Simulation summary

Within optB88-vdW//rev-vdW-DF2, the surface step Ti(CH3)Cl3* + H* → Ti(CH3)Cl2* + HCl* on the Si/Ti-terminated (0001) face of Ti5Si3 (remark: this method puts whole depositions too far uphill; the program warned about an electronic state) is found to have a ΔE of reaction with adsorbates at infinite separation of 1.84 eV.

Within rev-vdW-DF2, the reaction Al(EtCp)(CH3)2* → Al(EtCp)(CH3)* + CH3* on Al-terminated Ni2Al3(10-11) (remark: this method puts whole depositions too far uphill; an adsorbate's ring lies on the surface, and has nearly left its metal) is found to have a ΔE of reaction with adsorbates at infinite separation of -0.18 eV.

Within optB88-vdW//rev-vdW-DF2, SiI3CH2CHCH2_ad → CH2CHCH2_ad + SiI3_ad on NiSi(010) (Ni/Si-term., b < a < c) (remark: not checked against measurements; an adsorbate has partly split) is found to have a ΔE of reaction with adsorbates at infinite separation of -0.83 eV.

Within r2SCAN+rVV10//rev-vdW-DF2, the dissociation of adsorbed Ni(CH2CHCH2) into adsorbed Ni(CH2CHCH) and H on Al(CH3)-precovered Al/Ni-terminated NiAl(110) (6.4 Al(CH3)/nm²) (periodic surface cell of 0.94 square nanometres) (remark: this method puts whole depositions too far uphill; the layer rearranges into a higher form than its reference, and a lower one may exist; an adsorbed state may be short-lived) is found to have a ΔE of reaction with adsorbates at infinite separation of 0.84 eV.

the surface reaction HCOOH* → CHOH* + O* over Mo(110) in the presence of 2.3 adsorbed acac groups per nm² (1.75 nm² cell, acac: acetylacetonate) was studied in rev-vdW-DF2 (remark: not checked against measurements; the layer has a lower arrangement that the search missed), where its ΔE of reaction with adsorbates at infinite separation equals -1.51 eV.

Within r2SCAN+rVV10//rev-vdW-DF2, the reaction Ru(Me-amd)2(CO)2* → Ru(Me-amd)(CO)2* + Me-amd* on Ru(10-15) precovered with 17.7 Si per nm² (1.69 nm² cell, Me-amd: N,N'-dimethylacetamidinate) (remark: this method puts whole depositions too far uphill; the surface itself rearranges; the layer rearranges into a lower form than its reference; the layer is metastable) is found to have a ΔE of reaction with adsorbates at infinite separation of -3.42 eV.

the dissociation of adsorbed PH2 into adsorbed PH and H on Cu(111) was studied in r2SCAN+rVV10//rev-vdW-DF2 (remark: not checked against measurements), where its ΔE of reaction with adsorbates at infinite separation equals -0.24 eV.

The etch step (*Si)2(*SiH)SiF + HF(g) → (*Si)(*SiH)SiF2 + *SiH (HF breaking the Si-Si back bond; doped with P; P in place of a subsurface Si, two bonds from the site) on (2×1)-reconstructed Si(100) surface with each dimer atom capped by a single H (lateral cell size: 1.18 nm²) was studied in rev-vdW-DF2//r2SCAN+rVV10 (remark: not checked against measurements; a state is metallic, and so sensitive to the k-mesh; for very heavy doping, and the dopant's effect is uncertain by about 0.1 eV), where its E_rxn (product minus isolated reactants) equals -0.56 eV.

The reaction Si-CH3 + H2S → Si-SH + CH4 of one molecule with one Si-CH3 bond in low-k organosilicate glass (SiCOH) with a 1:1 CH3:Si ratio (Si22C22O33H66 supercell) (d(Si–C) = 1.84 Å for a single typical bond, Si–O = 1.62, 1.63, 1.63 Å and Si–C = 1.84 Å at the attacked Si, leaving C bound to 3 H and 1 Si at 111°, 111°, 111° to the bond) was studied in PBE0-D3(BJ) on r2SCAN+rVV10 geometries (remark: the same calculation in r2SCAN+rVV10 missed its lab check on reaction energies; the glass is a bond-switching model), where its E(reacted glass) + E(gas-phase by-product) − E(pristine glass) − E(gas-phase reactant) equals -0.66 eV.

The reaction Si-O + HBr → Si-Br + H-O of one molecule with one Si-O bond in amorphous HfSiO4 network (at one 1.61 Å bond chosen for a low-energy saddle point, where the Si under attack has 4 O neighbours and the leaving O has 1 Si and 1 Hf, its other bond lying at 109° to this one) was studied in rev-vdW-DF2 on r2SCAN+rVV10 geometries (remark: the same calculation in r2SCAN+rVV10 missed its lab check on reaction energies; a learned potential made the glass; other bonds change too; the search is unsure in glasses with a metal; the attacked bond doesn't fully break), where its reaction energy relative to the gas-phase molecule and the pristine glass (negative = exothermic) equals 0.31 eV.

Within rev-vdW-DF2//r2SCAN+rVV10, the etch step (*O)SiF3 + CHF3(g) → *OCHF2 + SiF4(g) (CHF3 breaking the last Si-O back bond; once the site has reacted with 1 HF) on α-quartz SiO2(0001) with 9.7 × 10¹⁴ F atoms/cm² (lateral cell size: 1.44 nm²) (remark: not checked against measurements) is found to have an energy of reaction for infinitely separated reactants and products of 0.00 eV.

The reaction Si-Si + H2S → Si-SH + H-Si of one molecule with one Si-Si bond in hydrogenated amorphous silicon carbide (SiC:H) with 42% H (modelled as Si40C44H60) (at one 2.21 Å bond picked for a low transition state, with the attacked Si bonded to 1 H, 2 C and 1 Si, and the leaving Si to 3 C and 1 Si at angles of 88°, 100° and 115° to the bond) was studied in r2SCAN on r2SCAN+rVV10 geometries (remark: the same calculation in r2SCAN+rVV10 missed its lab check on reaction energies; the glass is a bond-switching model; other bonds change too; the attacked bond doesn't fully break), where its reaction energy relative to the gas-phase molecule and the pristine glass (negative = exothermic) equals 1.30 eV.

Within optB88-vdW//rev-vdW-DF2, the reaction CHCHCCH(O)CH2CH2CC* + O* → CHCHCCH(O)CH2CHCC* + OH* on the Rh(100) surface (remark: not checked against measurements) is found to have a ΔE of reaction with adsorbates at infinite separation of 0.53 eV.

the reaction SiH2I2* → SiHI2* + H* on Si-terminated C54-TiSi2(111) precovered with 5.9 I per nm² (1.36 nm² cell) was studied in r2SCAN+rVV10//rev-vdW-DF2 (remark: not checked against measurements; the surface itself rearranges; the layer rearranges into a higher form than its reference, and a lower one may exist; the layer has a lower arrangement that the search missed), where its ΔE of reaction with adsorbates at infinite separation equals 0.18 eV.

The ligand transfer O* + Hhfac → O-H* + hfac*, which hands hfac to a top Ga atom (originally bonded to 3 O) on clean (010) facet of β-Ga2O3 (in-plane supercell area: 1.37 nm2) was studied in RPBE//r2SCAN+rVV10 (remark: not checked against measurements; the surface is metastable, as it has a lower form), where its ΔE_rxn from separated reactants to product, lowest-energy surface structure found equals -1.81 eV.

Within r2SCAN+rVV10, the etch step *Al + *OH + HF(g) + HF(g) → *Al-F + HF(g) + H2O(g) (HF turning OH into H2O, with a second HF as the proton's relay) on hydroxylated α-Al2O3(0001), with 15.3 bridging OH per nm² (1.37 nm² cell) (remark: not checked against measurements) is found to have an E_rxn at the best site found, isolated reactants to isolated products of -0.74 eV.

Within optB88-vdW//rev-vdW-DF2, the reaction Ti(CH3)2Cp2* + H* → Ti(CH3)2(Cp)* + CpH* on Si-terminated TiSi(210) (axes b < c < a) (remark: this method puts whole depositions too far uphill) is found to have a ΔE of reaction with adsorbates at infinite separation of -0.35 eV.

Within RPBE//rev-vdW-DF2, the reaction of adsorbed cyclo[CCHCHCHCH] with adsorbed O to adsorbed cyclo[CCCHCHCH] and OH on Ir(100) (remark: not checked against measurements) is found to have a ΔE of reaction with adsorbates at infinite separation of -0.15 eV.

The etch step (*AsCl)(*Cl)GaCl2 → the surface without it + GaCl3(g) (GaCl3 leaving; once the site has reacted with 3 Cl2) on bare GaAs(110) (1.35 nm² cell) was studied in r2SCAN+rVV10 (remark: not checked against measurements), where its ΔEr (final state: separated products) equals 1.10 eV.

The etch step HF(g) → F (on 1 Zr) + H (on 1 O), with the surface's Zr-O formed, and Zr-O parted (HF splitting its H-F bond, starting over Zr and O) on clean m-ZrO2 (001) surface (lateral cell size: 1.07 nm²) was studied in RPBE//r2SCAN+rVV10 (remark: not checked against measurements; the surface is metastable, as it has a lower form), where its E_rxn (product minus isolated reactants) equals -2.25 eV.

The reaction 2 N (adatoms) → N2(g) (desorption of a group V dimer) at two adatoms in neighbouring hollows (bare N and bare N) on clean GaN(0001) with N adatoms, strained by −1.5% in its plane (not counting the cost of moving one adatom there from the 2×2 pattern, 1.02 nm² cell) was studied in r2SCAN+rVV10 (remark: not checked against measurements), where its energy of reaction to the separated products equals 0.06 eV.

the cleavage of CH3C(CH3)N* into CH3C(CH2)N* and H* on Al/Cu-terminated η2-CuAl(001) (setting with b shortest and a longest) was studied in rev-vdW-DF2 (remark: not checked against measurements), where its ΔE of reaction with adsorbates at infinite separation equals -0.02 eV.

Within HSE06-D3(BJ)//r2SCAN+rVV10, the etch step (*Ge)SiCl3 + H(g) → *Ge• + SiHCl3(g) (H• breaking the last Si-Ge back bond, from the Si side) on Ge(111) covered by 1 ML H (one per top Ge atom) (in-plane supercell area: 1.25 nm2) (remark: not checked against measurements) is found to have a reaction energy at infinite separation of both reactants and products of -0.71 eV, a ΔE_rxn (separated reactants → adsorbed products, before desorption) of -1.20 eV and a desorption energy of the product molecule of 0.49 eV.

Within optB88-vdW//rev-vdW-DF2, the reaction Al(MeCp)* → Al* + (MeCp)* on Al-terminated D023-ZrAl3(110) (remark: this method puts whole depositions too far uphill) is found to have a ΔE of reaction with adsorbates at infinite separation of -0.05 eV.